Relaxed structures from a DFT study of an O vacancy holding one H in amorphous In-Ga-Mg oxide (In:Ga:Mg = 1:1:1)

They can include metastable forms and reference structures, such as a clean host or a free molecule. Learned potentials proposed many of the starting structures, and made any amorphous part.

A periodic cell (Ga22HIn22Mg22O87, charge +1), relaxed in HSE06:
154
Lattice="12.4288 0 0 0 12.4288 0 0 0 12.4288" pbc="T T T"
O 6.854 8.782 0.098
O 10.102 9.123 0.074
O 1.155 10.496 0.082
O 5.316 6.121 0.234
In 1.988 0.01 0.37
Ga 1.356 4.429 0.415
O 8.299 1.682 0.466
In 6.745 4.537 0.495
O 8.365 5.811 0.542
O 8.414 11.336 0.508
O 5.701 2.8 0.602
O 2.272 6.177 0.64
Mg 6.555 0.945 0.741
O 0.196 2.794 0.743
In 1.778 8.46 0.717
Ga 9.522 0.397 0.776
Ga 11.735 7.027 0.782
Ga 8.418 9.509 0.81
O 3.325 1.493 0.956
Ga 11.052 3.866 0.966
O 12.22 5.273 1.314
In 5.163 7.918 1.418
O 4.872 9.966 1.501
O 2.235 4.092 2.138
O 11.056 10.888 2.138
O 1.044 0.352 2.223
O 10.324 1.023 2.363
O 3.136 7.862 2.369
O 5.875 0.295 2.473
Ga 2.655 5.917 2.482
In 8.231 6.556 2.534
O 10.785 6.998 2.508
O 8.676 8.789 2.496
O 10.154 4.043 2.558
O 7.002 4.757 2.585
In 1.065 2.392 2.69
In 4.075 1.291 2.909
H 0.733 7.218 2.869
In 10.934 9.017 2.86
Ga 5.135 11.053 2.889
O 6.259 7.444 3.124
Ga 9.555 2.46 3.213
O 3.45 11.696 3.23
O 7.829 1.9 3.344
O 1.134 6.587 3.484
Ga 10.69 12.076 3.538
Ga 6.773 3.35 3.624
In 11.747 5.349 3.7
O 3.958 5.624 3.768
O 0.609 9.445 3.778
In 1.424 11.444 3.787
O 5.112 2.753 4.111
O 0.048 3.476 4.121
O 6.454 10.68 4.086
Mg 7.394 0.105 4.19
O 2.562 2.018 4.2
Mg 2.337 8.298 4.191
Mg 8.192 9.714 4.171
O 9.167 11.487 4.406
Ga 5.058 6.96 4.451
O 8.604 6.269 4.572
O 12.009 0.099 4.743
In 3.396 3.905 4.839
O 10.179 8.969 4.855
O 10.037 2.284 4.979
O 4.253 8.55 4.988
O 7.295 3.571 5.462
O 11.527 6.584 5.514
Ga 9.798 7.266 5.463
Mg 11.861 2.321 5.563
Mg 12.305 8.687 5.572
Mg 5.836 9.671 5.609
O 2.046 11.565 5.801
Mg 7.464 5.42 5.91
O 4.671 0.337 6.016
Mg 2.766 1.052 6
O 2.146 5.072 5.955
O 5.701 6.191 6.003
O 7.501 0.936 6.099
Ga 8.655 2.423 6.09
O 1.67 8.237 6.087
In 5.704 2.135 6.221
O 7.732 9.611 6.252
In 9.585 10.536 6.464
O 3.781 2.842 6.691
In 0.228 11.896 6.688
O 0.942 1.678 6.847
Mg 3.285 9.068 6.752
O 11.658 10.031 6.899
O 11.565 3.836 7.001
Mg 2.006 6.633 7.094
In 1.216 3.809 7.215
O 9.533 7.165 7.251
O 4.901 10.047 7.256
Ga 4.728 11.826 7.547
Mg 11.241 6.086 7.627
O 7.756 5.131 7.82
Ga 5.237 6.421 7.81
O 9.704 12.066 7.769
O 9.07 2.577 7.868
O 3.677 7.417 7.868
In 7.914 0.717 8.279
O 6.291 2.375 8.271
Ga 8.197 6.802 8.398
Ga 10.654 3.3 8.537
O 0.906 5.663 8.466
O 6.539 7.625 8.47
Mg 6.528 9.74 8.506
Mg 4.195 2.995 8.703
O 0.338 12.026 8.722
O 3.508 0.033 8.777
O 5.159 4.83 8.778
Mg 12.325 9.514 8.77
O 6.173 11.938 8.792
Mg 0.953 1.518 9.039
O 2.185 3.21 9.001
Ga 6.852 4.011 8.962
O 11.526 7.747 9.091
O 1.914 9.519 9.144
O 10.514 4.999 9.277
O 11.494 1.987 9.523
Mg 10.711 12.327 9.528
In 3.444 8.288 9.838
Ga 1.973 4.796 9.917
In 1.972 11.435 9.929
O 8.102 9.744 9.951
Mg 12.028 6.109 10.114
O 5.289 9.268 10.103
Ga 4.853 0.232 10.24
O 8.765 0.614 10.171
O 8.527 7.035 10.194
O 11.207 10.389 10.234
O 3.083 6.255 10.263
O 4.547 2.018 10.448
In 10.027 8.609 10.39
Mg 6.958 8.218 10.631
O 7.659 3.964 10.657
Mg 7.873 11.472 10.943
O 1.214 0.791 10.996
O 0.627 4.763 11.131
In 9.362 5.323 11.132
Mg 8.725 2.317 11.16
O 3.52 11.63 11.342
Mg 11.963 1.898 11.482
O 10.92 6.707 11.619
O 6.085 12.11 11.59
O 10.267 3.451 11.822
O 3.093 4.069 11.778
Ga 3.691 5.881 11.928
In 5.013 10.246 11.924
O 10.926 0.26 12.016
O 3.551 8.439 12.002
Ga 4.119 2.594 12.126
In 11.522 10.707 12.338
